DFT results

formula; space group; case; functional; remark; result
InGa3S4; No. 156; -; r2SCAN+D3(BJ); -; harmonic mean of the directional hole effective masses 0.469 m₀
GaGeInO4; R3m; -; DFT (PBEsol); -; ΔEf -1.44 eV/atom
rhombohedral NaAsF6; No. 148; -; GW (G0W0@PBE); -; computed VBM–CBM gap 10.47 eV
Co3NiSi8; No. 139; +2.25% (001) biaxial strain, out-of-plane dimension fixed; DFT (PBE); -; "near-Fermi-level density of states (DOS, window half-width ≈ 0.4 eV) 0.285 states/eV per atom; strain energy Es 14.31 meV/atom; average in-plane stress (tensile positive) 7.424 GPa"
Mg2Cd2Se3Te; No. 156; -; r2SCAN meta-GGA; -; electron effective mass 0.16 m₀
NaBiSe2; P4/mmm; -; DFT (PBEsol); -; atomic volume 25.3 Å³ per atom
Sc4YN5; I4/mmm; -; r2SCAN meta-GGA; -; ΔEf -2.10 eV/atom
ZnAuAlO4; R3m; -; DFT (PBEsol); -; atomic volume 11.3 Å³ per atom
IrNiGe; No. 31; -; PET-OMat-S (machine-learned potential); -; ΔEf -0.19 eV/atom
Ag3Au3Sn2; No. 160; -; LAK; doubtful: it includes the strain energy of another functional's geometry; ΔEf 0.04 eV/atom
GaBP2; No. 115; -; HSE03; -; computed VBM–CBM gap 0.84 eV
D03 Fe3Ga; -; using the Fe3Al cell parameters; PET-OMat-S (machine-learned potential); -; "G_Hill 42.17 GPa; E_Hill 109.2 GPa; c11 92.19 GPa; c12 87.31 GPa; c44 129.1 GPa; isotropic Poisson ratio (VRH) 0.295"
MgZn4S5; No. 160; -; DFT (PBEsol); -; ΔEf -0.94 eV/atom
BN; -; sheet, -2.4% uniaxial strain along a shortest lattice vector; r2SCAN meta-GGA; -; E_vac − E_CBM 0.80 eV
K2MgFeF6; No. 12; -; r2SCAN+rVV10; -; atomic volume 13.2 Å³ per atom
SnSi2; No. 156; -; DFT (PBEsol); -; atomic volume 24.5 Å³ per atom